DFT results

Q: What does DFT-PBEsol give for Si on Hf's site in monoclinic HfO2 [P21/c] (neutral, Si relaxed off the site) (remark: rough, as an atom is too loosely held to be harmonic)?
A: The Si–O bond-stretching force constant (closest O atom among the neighbours of Si and of its original site) is 17.3 eV/Å², the Si–O bond-stretching force constant k (2nd closest O among the neighbours of Si and of its original site) is 14.7 eV/Å², the k_stretch(Si–O) for the 3rd–4th closest O to Si among those adjacent to it or to its initial site is 9.6 eV/Å², the Si–O stretching force constant for the 5th nearest O among the neighbors of Si and of its initial site is -4.0 eV/Å², the Si–O stretching force constant for the 6th nearest O among the neighbors of Si and of its initial site is -3.5 eV/Å² and the Si–O stretching force constant for the 7th nearest O among the neighbors of Si and of its initial site is -1.4 eV/Å².